{"compound": "ordered Ge₀.₇₅Si₀.₂₅O₂", "space_group": "P2/m", "system": "+1% isotropic strain within the (100) plane", "method": "DFT-PBE", "electron band mass [m0]": 0.25}
{"compound": "Sr₄HfCr₃O₁₂", "space_group": "Cmmm", "method": "DFT (r2SCAN)", "largest on-site spin moment [Bohr magnetons]": 2.000}
{"compound": "VCuBr2F", "space_group": "P2/m", "method": "DFT (r2SCAN)", "unit-cell parameter a [Å]": 4.023, "b-axis length [Å]": 3.646, "lattice parameter c [Å]": 7.160, "crystallographic density Dx [g/cm3]": 4.763, "average nearest-neighbor distance [Å]": 2.333, "conventional unit cell angle β [deg]": 103.2}
{"compound": "CuMnO2", "space_group": "P-1", "method": "TPSS", "magnetic moment [μB/atom]": 0.0}
{"compound": "LiAuSe", "space_group": "P6₃/mmc", "method": "DFT-PBEsol", "frequency of the lowest Γ-point optical mode (negative values denote imaginary frequencies) [cm^-1]": -61.72}
{"compound": "ordered Cd₀.₅Hg₀.₅BeS₂", "space_group": "P3m1", "method": "PET-OMat-S (machine-learned potential)", "mean atomic volume [Å^3/atom]": 20}
{"compound": "Ta2WMoS8", "space_group": "Cm", "method": "PBE+D3(BJ)", "mean atomic volume [Å^3/atom]": 18}
{"compound": "SrFeRu2O6", "space_group": "Fm-3m", "method": "PET-OMat-S (machine-learned potential)", "remark": "without LO-TO splitting", "maximum zone-center phonon frequency (no LO-TO splitting) [cm^-1]": 714}